Computed values

formula, case, functional, remark, result
V_O in amorphous In-La-O (In:La = 5:1 at. ratio), "Fermi energy at E_C, chemical potential set by ½O2", HISS, a learned potential made the glass; not checked against measurements, SD of E_form over sites (charge state +2) 0.56 eV
H_O in a-InSiO (In:Si = 5:1), "Fermi level at E_c, μ referenced to ½E[O2] and ½E[H2]", DD-PBE0, "a learned potential made the glass; not checked against measurements; some of its traps are shallow in r2SCAN, and may ionise in a larger cell; at some sites another trap is over 1 eV lower", SD of E_form over sites (charge state -1) 0.72 eV